Simulation summary

According to PET-OMat-S (machine-learned potential), a Mg-on-Al substitution (Mg_Al) in rhombohedral ordered InGa0.5Al0.5O3 [R3] (1 in 4) has a substitution energy of 2.05 eV.
According to PBEsol, Ag substituting for Pd (4-fold site) in Pd2Si [P31m] (1 in 18) (remark: doubtful) has a substitution energy of 1.48 eV.
At the PBE+D3(BJ) level, a vanadium-on-Nb substitution in monoclinic HfNbS4 (hafnium niobium sulfide) [P2/m] (1 in 4) (remark: doubtful) shows a substitution energy of 0.66 eV.
At the PBE level, an In-on-Mg substitution (In_Mg) in hexagonal MgAl3B8 (magnesium aluminum boride) [P6/mmm] (1 in 4) shows a substitution energy of 2.69 eV.
At the PBEsol level, an As-on-Si substitution (As_Si) in orthorhombic NbWCSi [Pmm2] (1 in 8) shows a substitution energy of 0.08 eV.
According to LDA, a W-on-Sn substitution (W_Sn) in trigonal SnReS3Se [P3m1] (1 in 4) (remark: doubtful: it includes the strain energy of another functional's geometry) has a substitution energy of -1.23 eV.
At the PBE level, a Ta-on-Hf substitution (Ta_Hf) in t-hafnium dioxide (1 in 8) (remark: doubtful) shows a substitution energy of 3.70 eV.
At the PBE level, Al substituting for Ge in PdNiGeSi [Pmn21] (1 in 8) (remark: doubtful: it includes the strain energy of another functional's geometry) shows a substitution energy of -0.68 eV.
According to PBE, a Ga-on-Al substitution (Ga_Al) (11-fold site) in trigonal Pt2Al3 intermetallic [P-3m1] (1 in 18) (remark: doubtful: it includes the strain energy of another functional's geometry) has a substitution energy of 0.66 eV.
At the LDA level, a Br-on-S substitution (Br_S) (site 3 of 6) in monoclinic ordered Hg0.5Zn0.5S [Cm] (1 in 18) (remark: doubtful: it includes the strain energy of another functional's geometry) shows a substitution energy of 0.69 eV.
At the PBEsol level, Zr substituting for Ti in TiSb2 [I4/mcm] (1 in 8) shows a substitution energy of -0.28 eV.
At the PET-MAD-S 1.6 (machine-learned potential) level, a S-on-C substitution (S_C) in Zr2AlC MAX phase [P63/mmc] (1 in 8) shows a substitution energy of -0.75 eV.
According to PW91, a Ga-on-Si substitution (Ga_Si) (next to 3 Ge, 2 Si and 5 W) in orthorhombic W3GeSi5 [Fmm2] (1 in 15) (remark: doubtful: it includes the strain energy of another functional's geometry) has a substitution energy of 0.42 eV.
At the PBE level, Pb substituting for In in delafossite CuInO2 [R-3m] (1 in 7) shows a substitution energy of 1.78 eV.
At the WC level, a Hf-on-Zr substitution (Hf_Zr) in tetragonal ZrCuSiAs [P4/nmm] (1 in 8) (remark: doubtful: it includes the strain energy of another functional's geometry) shows a substitution energy of 0.33 eV.
At the PET-OMAD-S (machine-learned potential) level, a Sc-on-Nb substitution (Sc_Nb) (site 4 of 4) in trigonal ordered NbSe1.75Te0.25 [P3m1] (1 in 12) (remark: doubtful: it includes the strain energy of another functional's geometry) shows a substitution energy of -0.61 eV.
According to MACE-MPA-0 (machine-learned potential), Fe substituting for Ga in GaBP2 [P-4m2] (1 in 8) has a substitution energy of 0.11 eV.
According to PBE, a Sr-on-Ba substitution (Sr_Ba) in rhombohedral Ba3W2O9 (barium tungsten oxide) [R-3c] (1 in 6) (remark: doubtful: it includes the strain energy of another functional's geometry) has a substitution energy of 0.29 eV.
At the TPSS level, an In-on-Sn substitution (In_Sn) in rhombohedral Au5Sn intermetallic [R32] (1 in 4) (remark: doubtful: it includes the strain energy of another functional's geometry) shows a substitution energy of -0.01 eV.
According to PET-OMat-S (machine-learned potential), a P-on-Cl substitution (P_Cl) in hexagonal zirconium(III) chloride [P63/mcm] (1 in 18) (remark: doubtful: it includes the strain energy of another functional's geometry) has a substitution energy of 2.40 eV.
According to LAK, a P-on-N substitution (P_N) in tetragonal Ti2CN [I41/amd] (1 in 8) (remark: doubtful: it includes the strain energy of another functional's geometry) has a substitution energy of 3.78 eV.
At the SevenNet-l3i5 (machine-learned potential) level, a P-on-N substitution (P_N) in rhombohedral Hf2ZrCN [R3m] (1 in 7) shows a substitution energy of 1.75 eV.
According to PBE, an In-on-Zn substitution (In_Zn) in tetragonal zinc selenogallate [I-4] (under +3% of biaxial strain in the (001) plane, 1 in 5) (remark: doubtful) has a substitution energy of 0.89 eV.
At the PBE level, a N-on-O substitution (N_O) (site 3 of 8) in triclinic silicon(IV) oxide [P1] (1 in 16) shows a substitution energy of 5.29 eV.